Compound	Space group	System	Theory	Remark	Result
bare Au(111) surface	-	reaction AlMe3 → AlMe2* + Me* (dissociative adsorption), lateral cell area of 1.16 nm²	rev-vdW-DF2//r2SCAN+rVV10	not checked against measurements	adsorption energy prior to reaction, negative for binding -0.72 eV; E(product) − E(separated reactants) -0.85 eV
Co cluster of 6 atoms on the Si(111) surface, each top Si site bearing a single CH3	-	unreacted with the surface	PBEsol	the same calculation in r2SCAN+rVV10 missed its lab check; may include a change of the surface itself; an atom lies within the surface; the lowest form lies wholly beneath the top layer; a larger cell may hold a lower, longer shape; the flat form isn't level	heaped or upright minus flat-lying energy difference -0.49 eV
the gas-phase ligand exchange RuOF4 + SiH2Cl2 → RuH(O)F3 + SiHCl2F	-	-	transition-state theory with Eckart tunneling on r2SCAN-D4//ωB97X-D3(BJ)	not checked against measurements	base-10 logarithm of the limiting high-pressure rate constant k∞ in cm³ molecule⁻¹ s⁻¹ at 100 °C -20.3; base-10 logarithm of the limiting high-pressure rate constant k∞ in cm³ molecule⁻¹ s⁻¹ at 200 °C -19.2; base-10 logarithm of the limiting high-pressure rate constant k∞ in cm³ molecule⁻¹ s⁻¹ at 300 °C -18.4; base-10 logarithm of the limiting high-pressure rate constant k∞ in cm³ molecule⁻¹ s⁻¹ at 400 °C -17.8
reaction ScCp2Cl* → ScCp2* + Cl* on Al/Sc-terminated Al3Sc(111) precovered with 10.3 Sc per nm²	-	lateral cell area: 2.03 nm²	harmonic transition-state theory on RPBE//rev-vdW-DF2	the program warned about an electronic state; may be too fast, as any rise to the separated fragments isn't counted	log₁₀ of the surface reaction probability per collision from the gas phase at 300 °C 0.0
quartz (silicon dioxide)	No. 154	C at the O position adjacent to K in an interstitial position (C_O–K_i), M_tot = 2 μ_B at q = +1, M_tot = 1 μ_B at q = 0, metastable state at q = +1	HSE06	a lower electronic state was found; one vibration describes it poorly; such values missed their lab check	electron–phonon coupling strength (Huang–Rhys factor) in charge state +1, from the geometry of charge state 0 63; effective phonon energy at charge +1, +1/0 configuration coordinate 26 meV; electron–phonon coupling strength (Huang–Rhys factor) in charge state 0, from the geometry of charge state +1 35; effective phonon energy at charge 0, +1/0 configuration coordinate 35 meV; PL band width W(0 K) for electron capture by the +1 state 0.50 eV
amorphous Si28B6P4O75 (BPSG, 3 B : 2 P : 14 Si)	-	reaction Si-O + HCl → Si-Cl + H-O of one molecule with one Si-O bond, at one Si–O–B site with a 140° angle, chosen for a low-energy product, scissile bond 1.6 Å, 4 O on the attacked Si, 1 B and 1 Si on the leaving O	rev-vdW-DF2 on r2SCAN+rVV10 geometries	the same calculation in r2SCAN+rVV10 missed its lab check on reaction energies; the glass is a bond-switching model	net reaction energy E_rxn (reference: molecule in vacuum and empty glass matrix, negative values favorable) -0.14 eV
amorphous In-Zn oxide (In:Zn = 5:1)	-	O atom (bonded to 3 In and 1 Zn; 3.18 Å from the defect) at interstitial H (charge -1; as H on metal; nearest metals In at 1.9 Å, In at 2.0 Å, Zn at 2.7 Å, In at 2.9 Å and In at 3.5 Å)	r2SCAN	not checked against measurements; a learned potential made the glass; usually not the lowest form at this charge; includes a lasting rearrangement of the glass; without the cell's charged background, about 0.2 eV higher per unit of positive charge; with the core hole its sign may differ	initial-state oxygen 1s core-electron binding energy minus its mean value in the film without defects -0.21 eV; O 1s binding energy shift without final-state effects, relative to the same atom in the absence of the defect 0.23 eV
monoclinic hafnia	-	S at the O position (S_O), q = +2, 3-coordinate O site, point group C1	HSE06 at r2SCAN's lattice	-	bond length r(S–O) in the defect centre 1.691 angstrom